First-principles data

According to vdW-DF-cx, Sn_In (10-fold site) in hexagonal In9Ir2Ba in P6/mmm (1-in-18 replacement) has a DOS near E_F (about ±0.4 eV) of 0.309 states/eV per atom.

According to r2SCAN, Ga substituting for In in Ti2In in Cmcm (1 in 12) has a lattice parameter a of 3.126 angstrom, a b lattice parameter of 14.50 angstrom, a unit cell dimension c of 4.815 angstrom, a mean distance between the dopant and its 12 nearest neighbours of 2.928 angstrom and a relative change in volume per atom of -1.046 %.

At the r2SCAN level, the (100) face of tetragonal HfNi2Ge2 in I4/mmm (5.7 Å thick) (remark: doubtful) shows a DOS near E_F (about ±0.2 eV) of 0.663 states/eV per atom.

At the HSE06 level, the (111) face of Cu3Au-type Pd3Mn (8.9 Å thick) shows a magnetic moment per atom of 1.3 μ_B/atom.

According to HISS, the (11-20) surface of Zr2Sn in P63/mmc (10.0 Å film) (remark: doubtful: it includes the strain energy of another functional's geometry) has an E_surf of 1.5 J m-2.

According to HSE06+D3(BJ), monoclinic GeSeS in Pc has a calculated VBM–CBM gap of 2.5 eV.

At the HSE06 level, the (110) face of monoclinic K3BAs2 in C2/c (19.0 Å thick) shows an average nearest-neighbor distance of 2.520 angstrom, a separation of the film's two opposite outermost atomic planes of 17.42 angstrom and a minimum interatomic distance of 1.861 angstrom.

At the HSE06 level, Re substituting for Cu (site 1 of 2) in famatinite Cu3SbS4 in I-42m (1 in 12) shows a DOS near E_F (about ±0.4 eV) of 0.149 states/eV per atom.

At the PBEsol level, Hg substituting for Zn in LaPdZn in Pnma (1 in 8) shows a DOS near E_F (about ±0.4 eV) of 0.653 states/eV per atom.

According to HSE06, the (11-20) face of hexagonal TaYN2 in P63/mmc (4.7 Å thick) has an E_vac − E_F of 3.3 eV.

According to r2SCAN, Ga_In in face-centered tetragonal In (1-in-32 replacement) has a mean distance between the dopant and its 12 nearest neighbours of 3.282 angstrom and a relative change in volume per atom of -0.907 %.

At the TASK level, the (11-20) face of trigonal Zn2BeTe3 in P3m1 (4.2 Å thick) shows an ionization energy of 5.8 eV.